| Crystal | Case | Theory | Remark | Result |
|---|---|---|---|---|
| α-Al<sub>2</sub>O<sub>3</sub> | gallium–gallium defect pair (Ga<sub>Al</sub>–Ga<sub>Al</sub>), charge +1, spin 1/2, about C1 symmetry, nucleus: Al with 6 O at 1.82 to 1.99 Å, 1.86 Å from the atom with the most spin | HSE06 | - | ²⁷Al quadrupolar coupling constant -2.82 MHz; electric field gradient asymmetry parameter 0.70; spin-up minus spin-down electron count in the atom's Voronoi cell -0.009 electrons; integrated s spin density inside the atomic PAW sphere -0.003 electrons; l = 1 component of the spin population in the atom's PAW sphere -0.005 electrons; integrated d spin density inside the atomic PAW sphere -0.002 electrons |
| 2H-AlN | boron–hydrogen defect pair (B<sub>Al</sub>–H<sub>i</sub>), charge 0, spin 1/2, about Cs symmetry, nucleus: Al with 4 N at 1.87 to 1.90 Å, 4.78 Å from the atom with the most spin, mean of 2 alike | HSE06 | this charge is never the stable one | ²⁷Al quadrupolar coupling constant 2.12 MHz; electric field gradient asymmetry parameter 0.50; spin-up minus spin-down electron count in the atom's Voronoi cell 0.004 electrons; integrated s spin density inside the atomic PAW sphere 0.002 electrons; l = 1 component of the spin population in the atom's PAW sphere 0.002 electrons |